First-principles data

We ran RPBE//rev-vdW-DF2 on the reaction Ru(EtCp)2* → Ru(cyclo[C(CH2CH2)CHCHCHCH])(EtCp)* + H* on Ru(10-11) and found that its apparent activation energy relative to the gas-phase reactant is 1.68 eV.